Zr3Se4S2 (C2/m) / r²SCAN / density 4.62 g/cm³ / energy above competing phases 1 meV/atom / cohesive energy 5.32 eV/atom
MgPtO3 (magnesium platinum oxide) (P6322) / HSE06 / calculated least direct gap 3.90 eV / density 7.77 g/cm³ / energy above competing phases 215 meV/atom
Ra2LaBiO6 (radium lanthanum bismuth oxide) (R-3) / PBEsol / volume 17.3 Å³ per atom
Rb3TaTe4 (Cmc21) / PBE / net magnetic moment 0.00 μB per atom
GdCu2Br5 (gadolinium copper bromide) (I4/m) / r2SCAN+rVV10 / calculated least direct gap 1.50 eV
VMnB4 (vanadium manganese boride) (P6mm) / r²SCAN / formation energy -0.54 eV per atom
Ca5Te3O14 (Cmce) / r²SCAN / volume 12.9 Å³ per atom
Ba3MnTc2O9 (R3m) / r2SCAN+U / largest atomic moment 2.65 μB / magnetisation 0.17 T / lead of parallel spins over the best other order -97.9 meV per magnetic atom
(SBrF2)(AsF6) (P21) / r2SCAN+D4 / calculated band gap 4.77 eV
CuBr (copper bromide) (R3m) / r2SCAN+D4 / formation energy -0.23 eV per atom [experiment: CuBr (sphalerite, F-43m): formation enthalpy -104.6 kJ/mol, or -0.5421 eV/atom]
Eu2InC (europium indium carbide) (Cmcm) / r²SCAN / net magnetic moment 0.00 μB per atom
CrRuP (chromium ruthenium phosphide) (Pnma), transition: Néel / r2SCAN fit to orders, Monte Carlo / Néel temperature by the fit to orders 950 K
W2CoNiSi2 (tungsten cobalt nickel silicide) (C2/m) / r²SCAN / net magnetic moment 0.08 μB per atom
Cu2MgO2 (copper magnesium oxide) (P41212) / HSE06 / volume 12.3 Å³ per atom
Cr3F8 (chromium fluoride) (Cmmm) / r2SCAN+U / calculated least direct gap 2.28 eV
LaMnC2 (lanthanum manganese carbide) (Amm2) / r²SCAN / net magnetic moment 0.58 μB per atom
NaCuO2 (sodium copper oxide) (C2/m) / r2SCANh / formation energy -1.13 eV per atom
V2BeB3 (vanadium beryllium boride) (P63/mmc) / r²SCAN / formation energy -0.66 eV per atom
TiCrB (titanium chromium boride) (P-62m) / r²SCAN / bulk modulus 196 GPa
RbCdBr3 (Pnma) / PBE / density 4.30 g/cm³ / energy above competing phases 1 meV/atom / cohesive energy 2.38 eV/atom [experiment: density 4.68 g/cm³ (NH4CdCl3 type)]
GeTe (R-3m) / r2SCAN+rVV10 / calculated band gap 0.00 eV [experiment: GeTe (amorphous): optical gap 0.7 eV (amorphous)]
TlCrCl3 (thallium chromium chloride) (C2/c) / r2SCAN+U+rVV10 / calculated least direct gap 1.61 eV
CoFeO(AsO4) (C2/c) / HSE06 / formation energy -1.51 eV per atom
α-Zr2N2S / diffusion Monte Carlo on cohesion (with LDA's fixed nodes) / cohesive energy by diffusion Monte Carlo 6.91 eV per atom